First-principles data

BEEF-vdW run on SrIr₅ (P6/mmm) finished: B0 = 188 GPa
DFT-PBEsol run on Ta₂WMo₃ (Amm2) finished: B0 = 263 GPa
DFT-r2SCAN run on InAlBAs3 (Cm) finished: B0 = 81 GPa
PET-MAD-S 1.6 (machine-learned potential) run on Mg₄TiAg (P4/mmm) finished: B0 = 53 GPa
DFT-PBEsol run on ZrNbAlC (P3̄m1) finished: B0 = 154 GPa
HISS run on MgBiO₃ (R3̄) finished: B0 = 151 GPa
DFT-PBEsol run on W2MoPt (P4/mmm) finished: B0 = 310 GPa
DFT-PBEsol run on HfZr₃P₂ (I4mm) finished: B0 = 149 GPa